Relaxed structures from a DFT study of these cases:
- C on O's site with added H near the interface of amorphous Al2O3 on amorphous InGaZnO4
- C on O's site near the interface of amorphous Al2O3 on amorphous InGaZnO4

They can include metastable forms and reference structures, such as a clean host or a free molecule. Learned potentials proposed many of the starting structures, and made any amorphous part.

A periodic cell (Al52CGa20HIn20O157Zn20, charge +7), relaxed in r2SCAN:
271
Lattice="11 0 0 0 11 0 0 0 25.6374" pbc="T T T"
Ga 9.345 2.838 0.224
In 2.17 3.405 0.214
Al 0.801 0.817 0.312
O 1.352 7.477 0.42
O 0.522 10.108 0.35
O 6.931 8.577 0.796
Zn 3.716 0.583 0.867
O 9.091 4.618 0.938
O 4.166 5.844 1.014
O 3.557 9.636 1.038
Ga 7.209 4.638 1.092
In 10.91 6.001 1.086
O 6.431 2.913 1.325
In 8.868 8.734 1.415
Zn 5.455 9.58 1.486
O 3.304 2.353 1.66
Zn 1.862 9.174 1.709
C 4.415 6.645 1.805
O 9.591 2.075 1.98
O 1.135 4.514 1.968
O 1.033 0.958 2.1
Zn 0.31 2.814 2.44
Ga 5.975 1.778 2.616
O 9.806 7.155 2.592
O 4.641 7.463 2.608
O 5.218 0.117 2.654
O 6.797 5.459 2.675
O 9.054 10.263 2.711
Ga 10.625 0.202 3.053
O 0.7 9.513 3.288
Ga 3.008 1.984 3.448
O 1.592 6.819 3.357
Zn 8.529 5.849 3.508
Zn 8.912 2.68 3.683
Ga 1.761 4.962 3.713
O 7.346 1.678 3.839
Ga 0.106 7.797 3.845
O 4.806 2.607 3.865
Zn 5.51 4.602 3.906
O 1.618 3.059 4.049
O 3.619 5.132 4.256
O 6.301 9.197 4.258
O 9.569 4.341 4.358
Zn 3.309 7.026 4.432
In 7.799 10.714 4.375
O 2.891 0.529 4.601
O 10.29 1.231 4.6
In 4.648 10.423 4.775
Zn 1.661 9.959 4.949
O 3.269 8.762 5.09
O 8.175 6.705 5.283
Ga 5.777 2.334 5.533
Zn 0.167 3.1 5.5
O 6.552 4.002 5.481
O 1.229 5.082 5.597
O 10.953 7.971 5.617
In 6.473 7.739 5.652
O 6.245 0.543 5.783
O 8.966 10.032 5.899
In 8.584 4.717 6.206
In 2.962 4.104 6.281
O 4.89 6.627 6.27
O 4.162 2.34 6.501
O 1.058 10.644 6.673
In 10.079 0.624 6.778
Zn 0.557 6.444 6.765
In 9.167 8.138 6.819
Zn 2.64 1.014 6.873
O 9.669 2.822 6.932
O 1.464 2.683 6.993
In 3.761 8.127 7.169
O 4.326 10.201 7.153
O 9.76 6.123 7.489
Zn 5.72 5.326 7.636
O 7.069 8.588 7.564
O 1.8 7.648 7.716
In 6.566 10.771 7.719
O 4.02 4.47 7.993
O 7.476 4.548 7.961
Ga 0.942 9.313 7.961
O 8.497 0.489 8.231
O 6.083 1.872 8.49
Ga 4.413 2.691 8.518
O 10.229 8.934 8.514
In 8.077 2.617 8.594
In 0.322 3.153 8.736
O 3.336 1.118 8.885
O 0.004 1.04 8.983
Ga 3.958 10.27 9.12
Zn 8.718 5.537 9.162
O 4.225 8.374 9.182
O 5.872 6.155 9.397
O 2.028 9.796 9.376
O 9.551 3.816 9.667
In 6.334 8.164 9.743
O 5.814 10.395 9.698
Zn 2.248 7.733 9.835
Zn 1.643 0.626 9.948
O 1.727 3.922 10.006
Ga 10.015 7.95 10.143
In 9.47 0.241 10.24
O 8.325 7.137 10.187
O 4.561 3.405 10.351
O 0.496 6.965 10.437
Zn 6.081 1.298 10.524
Ga 4.704 5.285 10.498
O 7.961 1.728 10.56
O 3.195 6.398 10.842
Ga 2.916 3.033 11.2
O 9.689 9.422 11.2
O 2.173 1.418 11.567
In 1.213 5.329 11.636
In 9.162 2.993 11.745
O 3.377 9.392 11.801
Zn 7.512 6.402 12.038
Ga 4.218 7.545 12.032
O 5.882 8.53 11.968
O 10.178 1.037 12.064
O 5.427 5.966 12.13
O 5.208 1.241 12.2
O 0.035 3.596 12.324
O 8.162 4.679 12.42
Zn 4.92 10.376 12.466
O 2.832 4.203 12.579
Ga 0.833 1.355 12.835
Ga 9.756 9.066 13.01
O 8.278 7.872 13.216
Ga 2.216 9.196 13.248
O 0.475 8.365 13.338
Zn 4.337 4.878 13.495
O 3.155 7.436 13.496
Ga 5.993 2.029 13.636
O 0.461 5.657 13.59
O 7.881 2.217 13.66
Ga 6.664 8.536 13.79
O 1.426 10.843 13.755
O 5.892 3.826 13.969
Al 10.955 4.036 14.101
Al 7.696 4.164 14.051
O 6.206 10.284 14.085
O 0.424 2.245 14.406
O 9.438 10.158 14.449
Al 0.573 7.062 14.555
In 9.337 1.251 14.891
O 9.317 3.904 14.893
O 7.368 5.692 15.024
O 2.962 9.332 15.09
O 5.652 7.718 15.225
O 5.319 1.55 15.343
O 4.041 5.77 15.319
Al 3.525 7.6 15.288
O 10.131 7.379 15.502
Al 1.754 10.546 15.5
Al 6.169 0.044 15.683
O 2.957 3.435 15.728
O 1.87 6.838 15.695
Al 5.734 5.832 15.829
O 0.591 4.292 15.902
Al 9.715 9.117 15.88
Al 2.342 5.099 15.999
Al 8.598 6.61 15.961
Al 1.273 2.561 16.08
O 7.816 0.439 16.256
O 2.104 1.038 16.276
Al 4.524 2.854 16.336
O 8.105 8.376 16.264
O 0.294 9.828 16.337
O 10.404 2.012 16.68
Al 9.722 3.746 16.707
O 5.651 4.22 16.761
O 5.477 9.883 16.817
Al 6.45 8.336 16.891
O 8.89 5.336 17.193
O 3.847 7.77 17.231
O 8.021 3 17.28
O 6.577 6.512 17.381
Al 7.193 4.513 17.6
Al 7.874 1.339 17.78
O 4.167 2.005 17.848
O 2.275 5.313 17.773
Al 4.065 9.425 17.751
O 2.596 10.244 17.789
O 1.467 2.688 18.03
Al 0.823 9.704 18.046
Al 2.51 1.127 18.093
Al 2.57 6.975 18.191
O 1.17 7.991 18.432
O 10.306 3.751 18.539
O 6.419 0.771 18.63
Al 10.779 1.928 18.608
O 6.754 8.657 18.676
O 10.105 9.259 18.708
O 0.759 0.348 18.802
Al 1.167 4.344 18.775
O 9.188 0.983 18.905
Al 7.192 6.942 19.106
O 7.383 4.869 19.346
O 8.947 6.916 19.336
Al 10.63 7.616 19.346
Al 4.948 1.71 19.408
Al 9.361 5.126 19.35
O 0.198 5.771 19.586
O 4.547 9.496 19.564
Al 6.337 10.213 19.553
O 3.363 6.837 19.792
Al 9.357 10.444 19.764
O 3.208 1.042 19.899
O 2.198 4.218 20.276
O 5.915 6.604 20.316
O 0.436 2.107 20.428
O 5.701 3.007 20.481
Al 4.688 7.896 20.542
Al 0.979 0.395 20.626
O 7.825 10.087 20.589
O 5.461 0.486 20.831
Al 6.053 4.833 20.756
O 2.034 9.937 20.897
Al 3.733 10.63 20.914
Al 2.965 5.623 20.992
O 9.461 4.849 21.123
O 0.086 7.744 21.065
O 10.417 10.58 21.122
Al 1.458 3.084 21.418
Al 0.003 5.919 21.506
Al 6.29 1.829 21.763
O 4.399 4.942 21.804
Al 1.628 8.367 21.769
O 5.76 8.838 21.801
O 3.483 8.228 21.874
O 8.03 2.216 22.053
Al 8.554 3.899 22.249
O 1.858 6.422 22.21
Al 7.258 9.627 22.18
O 7.025 4.836 22.314
O 0.611 4.255 22.361
O 1.099 0.72 22.536
O 2.826 2.583 22.486
Al 10.831 10.539 22.805
O 3.885 10.97 22.856
O 6.881 0.23 23.009
Al 4.123 3.643 22.985
O 10.272 6.279 23.223
Al 4.587 8.394 23.222
Al 2.568 1.048 23.327
O 5.492 2.523 23.287
O 0.685 9.027 23.315
O 8.032 8.628 23.398
Al 8.372 1.196 23.513
Al 10.749 4.633 23.78
Al 6.576 5.581 23.844
Al 5.333 0.074 23.924
O 9.653 0.14 23.866
O 9.294 3.739 23.861
O 5.498 6.965 23.871
Al 9.121 7.339 23.927
In 2.448 6.257 24.299
O 3.193 8.195 24.403
O 5.527 9.409 24.394
O 3.43 4.39 24.456
O 7.78 6.543 24.732
Al 6.729 8.101 24.703
O 7.898 1.944 25.029
Al 0.518 8.676 25.03
O 2.336 1.172 25.066
O 6.333 4.375 25.078
O 0.863 5.024 25.061
Al 6.204 2.549 25.166
H 3.352 8.612 25.295
O 5.261 1.033 25.37
O 9.897 7.981 25.395
O 0.156 2.416 25.521

A periodic cell (Al52CGa20HIn20O157Zn20, charge +5), relaxed in r2SCAN:
271
Lattice="11 0 0 0 11 0 0 0 25.6374" pbc="T T T"
Ga 5.237 4.744 0.072
O 0.369 9.985 0.242
Ga 8.461 3.995 0.342
O 7.737 9.275 0.347
In 2.243 3.621 0.386
Zn 3.686 0.468 0.728
O 5.731 2.983 0.843
Zn 7.388 0.051 1.1
In 10.979 6.138 1.064
O 1.276 7.797 1.09
In 9.621 8.975 1.053
O 9.012 5.503 1.22
In 3.297 7.628 1.201
O 4.628 5.882 1.401
H 6.229 7.236 1.514
O 3.13 2.184 1.618
O 8.981 2.74 1.552
O 0.442 1.03 1.733
Zn 10.866 2.927 1.718
O 3.378 9.71 1.673
Zn 1.515 9.985 1.846
O 5.618 0.302 2.005
O 0.965 4.472 2.137
C 5.589 6.668 2.208
Ga 5.766 2.085 2.439
O 8.878 10.579 2.461
O 9.865 7.554 2.604
O 4.715 7.543 2.879
O 6.321 5.881 3.013
Ga 10.443 0.334 3.122
Zn 8.531 6.076 3.152
Ga 2.932 2.048 3.439
In 4.55 9.99 3.432
Zn 8.746 2.957 3.49
O 0.534 9.803 3.521
O 7.153 1.939 3.644
O 1.487 6.77 3.592
O 4.687 2.721 3.817
Ga 1.46 4.884 3.919
Ga 0.103 7.958 3.923
O 3.052 0.342 4.044
O 9.3 4.588 4.235
Zn 5.194 4.774 4.178
O 1.639 2.964 4.289
O 6.371 9.564 4.261
O 9.958 1.528 4.397
Zn 3.297 7 4.42
In 7.829 0.078 4.452
O 3.325 5.076 4.528
O 3.358 8.811 4.991
Zn 1.867 10.119 5.002
O 8.124 6.917 5.138
In 6.398 7.934 5.447
Ga 5.711 2.358 5.492
Zn 0.073 2.834 5.58
O 6.335 4.114 5.565
O 10.962 8.021 5.714
O 0.873 4.851 5.761
O 9.107 10.145 5.799
O 6.723 0.949 6.031
In 8.421 4.934 6.065
O 4.939 6.722 6.191
In 2.768 3.911 6.314
O 4.121 2.218 6.502
In 9.08 8.224 6.729
O 1.1 10.646 6.709
Zn 0.459 6.417 6.756
In 10.036 0.485 7.109
Zn 2.767 0.85 7.111
O 1.434 2.455 7.118
O 9.687 2.617 7.053
In 3.813 8.244 7.08
O 9.608 6.21 7.439
O 4.219 10.315 7.353
Zn 5.656 5.279 7.5
O 6.983 8.68 7.464
O 1.863 7.573 7.636
In 6.407 10.831 7.746
O 3.959 4.416 7.939
O 7.468 4.503 7.867
Ga 0.956 9.199 7.872
O 8.389 0.356 8.439
O 10.223 8.936 8.445
O 6.018 1.88 8.636
In 8.027 2.576 8.553
Ga 4.356 2.686 8.565
In 0.254 3.08 8.771
O 3.321 1.115 9.098
Zn 8.642 5.531 9.087
O 10.907 0.977 9.175
O 4.213 8.296 9.155
O 5.854 6.086 9.319
Ga 3.914 10.19 9.298
O 1.978 9.703 9.365
O 9.484 3.826 9.65
In 6.317 8.123 9.642
Zn 2.23 7.602 9.708
O 5.778 10.345 9.796
Zn 1.586 0.504 10.004
O 1.689 3.873 9.997
O 8.281 7.149 10.139
Ga 9.988 7.948 10.067
O 0.441 6.903 10.333
In 9.336 0.235 10.432
O 4.493 3.402 10.385
Ga 4.675 5.266 10.452
Zn 6.016 1.34 10.585
O 7.909 1.781 10.627
O 3.153 6.364 10.836
Ga 2.847 2.972 11.214
O 9.724 9.372 11.219
O 2.095 1.354 11.607
In 1.182 5.306 11.591
In 9.126 3.055 11.727
O 3.373 9.383 11.81
Zn 7.445 6.397 12
Ga 4.194 7.512 12.017
O 5.87 8.464 11.993
O 5.38 5.921 12.095
O 10.068 1.01 12.314
O 5.152 1.213 12.264
O 10.989 3.599 12.271
O 8.073 4.676 12.421
Zn 4.971 10.321 12.451
O 2.771 4.154 12.59
Ga 0.829 1.231 12.915
Ga 9.765 8.956 13.022
O 8.253 7.812 13.216
O 0.505 8.3 13.316
Ga 2.241 9.161 13.298
Zn 4.279 4.847 13.483
O 3.176 7.405 13.515
O 0.484 5.618 13.558
Ga 5.912 2.008 13.71
O 7.788 2.203 13.701
Ga 6.633 8.464 13.814
O 1.416 10.759 13.877
O 5.827 3.809 14.008
Al 7.663 4.109 14.049
Al 0.003 3.994 14.062
O 6.2 10.22 14.106
O 0.579 2.283 14.377
O 9.475 10.074 14.448
Al 0.587 7.003 14.54
In 9.324 1.196 14.778
O 9.347 3.848 14.813
O 7.34 5.619 15.027
O 2.977 9.259 15.144
O 5.636 7.637 15.248
Al 3.51 7.524 15.334
O 5.296 1.48 15.43
O 4.013 5.703 15.355
O 10.11 7.315 15.428
Al 1.768 10.44 15.646
O 1.847 6.78 15.708
Al 6.171 10.965 15.713
Al 5.71 5.732 15.843
O 2.967 3.389 15.852
O 0.598 4.26 15.906
Al 8.596 6.541 15.921
Al 9.709 9.037 15.871
Al 1.292 2.506 16.091
Al 2.32 5.058 16.088
O 7.852 0.351 16.191
O 2.134 0.982 16.329
O 8.102 8.298 16.264
O 0.285 9.666 16.429
Al 4.505 2.765 16.45
O 10.442 1.962 16.597
Al 9.771 3.704 16.641
O 5.646 4.125 16.81
O 5.459 9.788 16.822
Al 6.448 8.248 16.909
O 8.896 5.266 17.115
O 8.049 2.929 17.189
O 3.786 7.683 17.279
O 6.556 6.418 17.38
Al 7.241 4.443 17.555
Al 7.949 1.265 17.698
Al 4.044 9.339 17.771
O 2.549 10.146 17.785
O 2.24 5.282 17.87
O 4.185 1.915 18.017
O 1.477 2.618 18.061
Al 2.488 1.053 18.162
Al 0.785 9.528 18.155
Al 2.585 6.921 18.371
O 6.518 0.653 18.543
O 10.351 3.735 18.474
Al 10.813 1.906 18.618
O 1.161 7.883 18.738
O 6.748 8.54 18.677
O 0.646 0.205 18.808
O 9.247 1.025 18.833
Al 1.162 4.277 18.883
O 10.106 9.124 18.888
Al 7.189 6.829 19.104
O 7.419 4.764 19.299
O 8.924 6.769 19.319
Al 5.309 1.692 19.358
Al 9.375 5.004 19.378
O 4.495 9.41 19.549
Al 6.347 10.048 19.64
O 0.185 5.714 19.739
Al 10.52 7.507 19.667
Al 9.531 10.54 19.732
O 3.49 6.778 19.894
O 2.825 0.888 20.011
O 0.414 2.037 20.398
O 2.18 4.103 20.383
O 6.007 6.473 20.39
O 7.948 10.365 20.408
O 5.978 2.899 20.527
Al 1.107 0.306 20.589
O 5.375 0.5 20.712
Al 4.849 7.816 20.658
Al 6.179 4.715 20.78
Al 3.701 10.564 20.805
O 2.084 9.633 20.878
O 9.555 4.484 21.05
Al 2.976 5.539 21.049
O 10.482 10.543 21.194
O 6.134 8.929 21.322
Al 1.514 2.84 21.494
O 10.332 7.392 21.575
Al 10.995 5.571 21.656
O 4.446 4.805 21.786
Al 6.489 1.69 21.868
O 1.689 6.426 21.933
Al 7.534 9.751 21.946
Al 1.953 8.227 21.956
O 3.79 7.932 22.176
O 7.174 4.812 22.304
O 1.24 0.713 22.419
O 8.198 2.199 22.351
Al 8.745 3.961 22.455
O 2.957 2.482 22.599
O 0.655 3.929 22.552
O 3.827 10.724 22.651
Al 10.963 10.53 22.849
O 6.774 0.109 22.851
Al 4.227 3.575 23.025
O 8.643 9.131 23.157
Al 2.69 0.887 23.337
O 5.66 2.555 23.285
O 9.993 5.552 23.309
Al 9.597 7.341 23.289
O 0.952 9.059 23.28
Al 5.279 10.542 23.593
Al 6.815 5.731 23.727
Al 4.355 7.703 23.81
Al 8.801 1.623 23.941
O 7.9 7.014 24.007
O 10.192 0.542 24.148
Al 0.008 4.188 24.143
O 5.671 8.908 24.145
O 5.218 6.238 24.244
O 9.275 3.396 24.252
Al 7.423 8.632 24.426
O 3.873 3.957 24.75
O 2.942 8.033 24.811
O 4.964 0.6 24.941
O 2.199 0.663 24.991
Al 5.99 2.013 24.97
O 10.387 7.706 24.962
Al 1.069 8.472 24.979
O 6.968 4.572 25.06
O 7.61 1.375 25.211
O 1.063 5.188 25.178
O 0.48 2.688 25.323
Al 0.491 0.839 25.494

A periodic cell (Al52CGa20HIn20O157Zn20, charge +5), relaxed in r2SCAN:
271
Lattice="11 0 0 0 11 0 0 0 25.6374" pbc="T T T"
Ga 5.118 4.722 0.084
O 0.442 9.979 0.298
Ga 8.449 4.092 0.367
O 7.652 9.146 0.41
In 2.377 3.849 0.506
Zn 3.654 0.425 0.725
O 5.74 2.97 0.833
In 9.649 9.047 0.993
Zn 7.375 0.081 1.107
In 0.043 6.204 1.089
In 3.555 7.486 1.068
O 1.461 7.766 1.095
O 3.875 5.364 1.27
O 9.044 5.584 1.251
H 7.014 8.155 1.285
O 8.952 2.802 1.54
O 3.101 2.15 1.615
Zn 10.859 2.977 1.618
O 0.406 1.101 1.72
O 3.453 9.639 1.747
Zn 1.571 9.664 1.897
O 5.621 0.322 2.022
O 6.751 7.464 2.044
O 0.889 4.512 2.181
C 5.495 7.323 2.313
Ga 5.704 2.116 2.427
O 8.87 10.593 2.406
O 9.917 7.672 2.573
Ga 10.445 0.364 3.068
Zn 8.718 6.167 3.154
Ga 2.854 2.082 3.417
O 5.253 6.779 3.448
Zn 8.722 2.976 3.461
O 0.539 9.844 3.542
In 4.526 10.137 3.486
O 7.094 1.982 3.651
O 1.315 6.769 3.698
O 4.618 2.789 3.79
Ga 1.299 4.869 3.98
Ga 0.021 8.046 4.002
O 3.056 0.432 4.172
O 9.328 4.598 4.222
Zn 4.981 4.817 4.162
O 1.551 2.958 4.304
O 6.326 9.611 4.29
O 9.871 1.498 4.372
In 7.825 0.133 4.465
Zn 3.068 7.016 4.515
O 3.161 5.116 4.617
O 3.365 8.809 4.947
O 8.097 6.929 5.016
Zn 1.862 10.159 5.015
O 6.331 4.21 5.347
Ga 5.717 2.431 5.434
In 6.343 7.899 5.377
Zn 0.02 2.773 5.596
O 0.769 4.813 5.848
O 10.898 8.066 5.793
O 9.057 10.148 5.81
O 6.724 1.032 6.048
In 8.343 4.977 5.997
O 4.927 6.72 6.266
In 2.701 3.925 6.377
O 4.143 2.282 6.5
O 1.084 10.639 6.719
Zn 0.369 6.415 6.781
In 8.993 8.252 6.764
Zn 2.782 0.869 7.09
O 1.42 2.419 7.134
O 9.676 2.554 7.074
In 3.811 8.252 7.093
In 10.02 0.432 7.16
O 4.2 10.322 7.332
O 9.485 6.237 7.414
O 6.927 8.673 7.431
Zn 5.604 5.339 7.563
O 1.854 7.55 7.61
In 6.384 10.838 7.721
O 7.385 4.463 7.778
Ga 0.934 9.165 7.845
O 3.929 4.436 7.976
O 8.357 0.32 8.462
In 8 2.556 8.529
O 10.203 8.94 8.451
Ga 4.353 2.695 8.563
O 6.001 1.869 8.654
In 0.213 3.065 8.776
O 3.312 1.112 9.091
Zn 8.521 5.526 9.055
O 10.875 0.967 9.209
O 4.204 8.298 9.16
O 1.967 9.688 9.339
Ga 3.899 10.197 9.292
O 5.883 6.073 9.382
O 9.421 3.842 9.613
Zn 2.22 7.606 9.704
In 6.3 8.141 9.671
O 5.763 10.343 9.782
Zn 1.571 0.485 9.989
O 1.663 3.86 9.982
O 8.263 7.158 10.129
Ga 9.972 7.944 10.068
O 0.43 6.898 10.309
O 4.478 3.392 10.392
In 9.309 0.23 10.468
Ga 4.662 5.253 10.487
Zn 6 1.332 10.594
O 7.895 1.779 10.628
O 3.143 6.366 10.831
Ga 2.821 2.958 11.203
O 9.72 9.365 11.229
O 2.07 1.339 11.595
In 1.17 5.307 11.575
In 9.101 3.069 11.712
O 3.356 9.379 11.816
Zn 7.419 6.396 12.005
Ga 4.177 7.51 12.026
O 5.856 8.462 11.99
O 5.355 5.92 12.124
O 10.96 3.617 12.244
O 5.131 1.207 12.268
O 10.048 1.015 12.356
O 8.04 4.673 12.413
Zn 4.947 10.318 12.469
O 2.76 4.153 12.567
Ga 0.827 1.21 12.926
Ga 9.759 8.939 13.03
O 8.239 7.806 13.211
O 0.501 8.288 13.309
Ga 2.23 9.155 13.31
Zn 4.25 4.836 13.502
O 3.162 7.398 13.522
O 0.497 5.611 13.553
Ga 5.89 2.006 13.713
O 7.761 2.201 13.692
Ga 6.625 8.461 13.818
O 1.407 10.748 13.897
O 5.807 3.806 14.016
Al 0.005 3.99 14.045
Al 7.649 4.1 14.045
O 6.188 10.216 14.106
O 0.639 2.313 14.352
O 9.472 10.063 14.448
Al 0.588 6.994 14.537
In 9.305 1.192 14.755
O 9.347 3.828 14.79
O 7.336 5.614 15.016
O 2.981 9.255 15.147
O 5.634 7.631 15.249
Al 3.508 7.518 15.34
O 5.288 1.474 15.435
O 4.01 5.7 15.362
O 10.106 7.312 15.413
O 1.842 6.778 15.713
Al 1.774 10.43 15.67
Al 6.167 10.961 15.716
Al 5.711 5.724 15.844
O 2.971 3.391 15.857
O 0.592 4.26 15.905
Al 8.592 6.537 15.911
Al 9.711 9.031 15.872
Al 1.299 2.503 16.079
Al 2.312 5.055 16.092
O 7.851 0.345 16.178
O 2.145 0.982 16.33
O 8.102 8.293 16.26
O 0.284 9.654 16.44
Al 4.51 2.767 16.457
O 10.449 1.954 16.567
Al 9.78 3.699 16.627
O 5.656 4.121 16.813
O 5.46 9.78 16.822
Al 6.451 8.241 16.911
O 8.899 5.257 17.091
O 8.058 2.921 17.174
O 3.787 7.677 17.277
O 6.565 6.412 17.378
Al 7.256 4.436 17.553
Al 7.961 1.258 17.685
Al 4.043 9.332 17.77
O 2.545 10.139 17.774
O 2.236 5.275 17.87
O 4.198 1.919 18.026
O 1.478 2.61 18.058
Al 2.502 1.055 18.162
Al 0.786 9.514 18.167
Al 2.594 6.909 18.374
O 6.531 0.645 18.527
O 10.352 3.728 18.472
Al 10.821 1.901 18.619
O 1.172 7.87 18.749
O 6.758 8.531 18.676
O 0.632 0.188 18.821
O 9.255 1.024 18.825
Al 1.165 4.27 18.887
O 10.115 9.11 18.908
Al 7.208 6.821 19.1
O 7.443 4.752 19.298
O 8.941 6.754 19.318
Al 5.336 1.684 19.359
Al 9.386 4.988 19.401
O 4.501 9.394 19.543
Al 6.36 10.045 19.64
Al 10.532 7.493 19.68
Al 9.556 10.545 19.735
O 0.193 5.699 19.752
O 3.521 6.752 19.878
O 2.826 0.869 19.995
O 0.422 2.034 20.395
O 2.189 4.1 20.381
O 6.038 6.46 20.393
O 7.966 10.372 20.402
O 6.036 2.879 20.53
Al 1.112 0.299 20.597
Al 4.875 7.805 20.632
O 5.391 0.479 20.693
Al 6.215 4.704 20.797
Al 3.711 10.555 20.795
O 2.084 9.63 20.876
Al 3.003 5.527 21.045
O 9.559 4.486 21.076
O 10.48 10.544 21.219
O 6.169 8.911 21.306
Al 1.524 2.834 21.491
O 10.348 7.383 21.591
Al 0.018 5.558 21.671
O 4.482 4.782 21.765
Al 6.569 1.677 21.864
O 1.712 6.421 21.929
Al 7.565 9.74 21.937
Al 1.957 8.226 21.954
O 3.806 7.931 22.132
O 1.242 0.716 22.423
O 8.262 2.211 22.4
O 7.181 4.806 22.354
O 2.997 2.429 22.505
Al 8.78 3.991 22.513
O 0.677 3.922 22.565
O 3.844 10.71 22.637
O 6.804 0.095 22.828
Al 10.976 10.541 22.877
Al 4.268 3.501 22.959
O 8.662 9.142 23.189
Al 2.708 0.878 23.321
O 5.71 2.503 23.253
O 10.016 5.541 23.328
Al 9.631 7.329 23.31
O 0.96 9.057 23.287
Al 5.299 10.562 23.573
Al 6.785 5.736 23.768
Al 4.372 7.737 23.76
Al 8.842 1.645 24.002
O 7.913 7.002 24
O 5.696 8.92 24.106
O 10.232 0.55 24.21
Al 0.08 4.177 24.185
O 9.296 3.42 24.326
O 5.191 6.279 24.292
Al 7.422 8.616 24.399
O 3.916 3.802 24.653
O 2.991 8.101 24.766
O 2.232 0.586 24.965
O 4.977 0.571 24.954
Al 5.974 2.006 24.964
O 10.428 7.737 24.992
Al 1.154 8.483 24.99
O 7.6 1.329 25.209
O 6.917 4.648 25.15
O 1.072 5.254 25.188
O 0.615 2.734 25.331
Al 0.576 0.871 25.533
